[a learned potential, Reuss's bound at 300 K, on a structure that the potential relaxed and DFT didn't] CaCu₃Co₄O₁₂ [Im-3, cubic]: MLFF Reuss bound on the bulk modulus at T = 300 K = 209.8 GPa
[a learned potential, Reuss's bound at 300 K, on a structure that the potential relaxed and DFT didn't] KTbTl₄Pb₂ [I4/mmm, tetragonal]: MLFF Reuss bound on the bulk modulus at T = 300 K = 37.8 GPa
[a learned potential, Reuss's bound at 300 K, on a structure that the potential relaxed and DFT didn't] Cu₂HgIn₃ [Pmma, orthorhombic]: MLFF Reuss bound on the bulk modulus at T = 300 K = 64.6 GPa
[a learned potential, Reuss's bound at 300 K, on a structure that the potential relaxed and DFT didn't] SnTa₂O₆ [C2/c, monoclinic]: MLFF Reuss bound on the bulk modulus at T = 300 K = 119 GPa
[a learned potential, Reuss's bound at 300 K, on a structure that the potential relaxed and DFT didn't] KLaS₂ [Fd-3m, cubic]: MLFF Reuss bound on the bulk modulus at T = 300 K = 44.9 GPa
[a learned potential, Reuss's bound at 300 K, on a structure that the potential relaxed and DFT didn't] NiGa₅ [I4/mcm, tetragonal]: MLFF Reuss bound on the bulk modulus at T = 300 K = 77.8 GPa
[a learned potential, Reuss's bound at 300 K, on a structure that the potential relaxed and DFT didn't] Ni3InAs [P-6m2]: MLFF Reuss bound on the bulk modulus at T = 300 K = 133.8 GPa
[PET-OMAD, Reuss's bound at 300 K (on a structure that the potential relaxed and DFT didn't)] TiMoP₄ [Cm, monoclinic]: MLFF Reuss bound on the bulk modulus at T = 300 K = 141 GPa
[PET-OMAD, Reuss's bound at 300 K (on a structure that the potential relaxed and DFT didn't)] CaAuAs [P-62m, hexagonal]: MLFF Reuss bound on the bulk modulus at T = 300 K = 87 GPa
[a learned potential, Reuss's bound at 300 K, on a structure that the potential relaxed and DFT didn't] D022 TiAl₃: MLFF Reuss bound on the bulk modulus at T = 300 K = 103.8 GPa; vs experiment: bulk modulus 105.6 GPa (tI8, polycrystal, average of single-crystal constants)
[a learned potential, Reuss's bound at 300 K, on a structure that the potential relaxed and DFT didn't] MgIrZn₂ [I4/mmm, tetragonal]: MLFF Reuss bound on the bulk modulus at T = 300 K = 122.7 GPa
[PET-OMAD, Reuss's bound at 300 K (on a structure that the potential relaxed and DFT didn't)] Na2AgP [Cmcm]: MLFF Reuss bound on the bulk modulus at T = 300 K = 28 GPa
[a learned potential, Reuss's bound at 300 K, on a structure that the potential relaxed and DFT didn't] ordered ScIn₀.₅Al₀.₅ [Fm-3m, cubic]: MLFF Reuss bound on the bulk modulus at T = 300 K = 71.7 GPa
[a learned potential, Reuss's bound at 300 K, on a structure that the potential relaxed and DFT didn't] YSi [Pnma, orthorhombic]: MLFF Reuss bound on the bulk modulus at T = 300 K = 76.2 GPa
[a learned potential, Reuss's bound at 300 K, on a structure that the potential relaxed and DFT didn't] YNiSi [Pnma, orthorhombic]: MLFF Reuss bound on the bulk modulus at T = 300 K = 112.4 GPa
[PET-OMAD, Reuss's bound at 300 K (on a structure that the potential relaxed and DFT didn't)] BaBiO₂Cl [Cmcm, orthorhombic]: MLFF Reuss bound on the bulk modulus at T = 300 K = 31 GPa
[a learned potential, Reuss's bound at 300 K, on a structure that the potential relaxed and DFT didn't] MgZn2 [P6/mmm]: MLFF Reuss bound on the bulk modulus at T = 300 K = 51.5 GPa; vs experiment: MgZn2 (C14, P63/mmc): bulk modulus 59.4 GPa
[PET-OMat, Reuss's bound at 300 K, on a structure that the potential relaxed and DFT didn't] Li₂FeIO₆ [R-3, rhombohedral]: MLFF Reuss bound on the bulk modulus at T = 300 K = 109.8 GPa
[a learned potential, Reuss's bound at 300 K, on a structure that the potential relaxed and DFT didn't] La₄Sb₃ [I-43d, cubic]: MLFF Reuss bound on the bulk modulus at T = 300 K = 61.6 GPa
[a learned potential, Reuss's bound at 300 K, on a structure that the potential relaxed and DFT didn't] HoPd2Ge [Pnma]: MLFF Reuss bound on the bulk modulus at T = 300 K = 126.3 GPa
[a learned potential, Reuss's bound at 300 K, on a structure that the potential relaxed and DFT didn't] RhTeBr [Pnma, orthorhombic]: MLFF Reuss bound on the bulk modulus at T = 300 K = 52.5 GPa
[a learned potential, Reuss's bound at 300 K, on a structure that the potential relaxed and DFT didn't] La₃PdBr₃ [I4₁32, cubic]: MLFF Reuss bound on the bulk modulus at T = 300 K = 30.1 GPa
[a learned potential, Reuss's bound at 300 K, on a structure that the potential relaxed and DFT didn't] Ni3Zn3Si4 [Im-3m]: MLFF Reuss bound on the bulk modulus at T = 300 K = 127.5 GPa
[a learned potential, Reuss's bound at 300 K, on a structure that the potential relaxed and DFT didn't] Laves phase Mg₂Ir₃Si: MLFF Reuss bound on the bulk modulus at T = 300 K = 182.4 GPa
[PET-OMAD, Reuss's bound at 300 K (on a structure that the potential relaxed and DFT didn't)] CsCaOs₄P₄ [P4/mmm, tetragonal]: MLFF Reuss bound on the bulk modulus at T = 300 K = 62 GPa
[a learned potential, Reuss's bound at 300 K, on a structure that the potential relaxed and DFT didn't] Mo₂P₃ [P6₃/mmc, hexagonal]: MLFF Reuss bound on the bulk modulus at T = 300 K = 169 GPa
[a learned potential, Reuss's bound at 300 K, on a structure that the potential relaxed and DFT didn't] Ca₄Ni₇Ge₆ [Im-3m, cubic]: MLFF Reuss bound on the bulk modulus at T = 300 K = 79 GPa
[a learned potential, Reuss's bound at 300 K, on a structure that the potential relaxed and DFT didn't] Fe₃Co₂B₄ [Immm, orthorhombic]: MLFF Reuss bound on the bulk modulus at T = 300 K = 199.9 GPa
[a learned potential, Reuss's bound at 300 K, on a structure that the potential relaxed and DFT didn't] Cu₂Se [P4₃2₁2, tetragonal]: MLFF Reuss bound on the bulk modulus at T = 300 K = 77.5 GPa
[PET-OMAD, Reuss's bound at 300 K, on a structure that the potential relaxed and DFT didn't] LiPd₃H₄ [Pm-3m, cubic]: MLFF Reuss bound on the bulk modulus at T = 300 K = 157 GPa
[PET-OMAD, Reuss's bound at 300 K (on a structure that the potential relaxed and DFT didn't)] ZrOsSb [F-43m, cubic]: MLFF Reuss bound on the bulk modulus at T = 300 K = 138 GPa
[a learned potential, Reuss's bound at 300 K, on a structure that the potential relaxed and DFT didn't] Ho₂MgZrAs₄ [P4/mmm, tetragonal]: MLFF Reuss bound on the bulk modulus at T = 300 K = 85.3 GPa